Computed values

According to r2SCAN, initial state alone, Hf2 N3 Ti1 in I4/mmm (element: Hf) has an average Hf 4f7/2 binding energy in the initial-state approximation of 14.76 eV and a largest initial-state Hf 4f7/2 core-level shift between any two sites of 0.00 eV.

According to r2SCAN, initial state alone, Hf2 Te3 in R-3 (element: Hf) has an average Hf 4f7/2 binding energy in the initial-state approximation of 15.55 eV and a largest initial-state Hf 4f7/2 core-level shift between any two sites of 0.39 eV.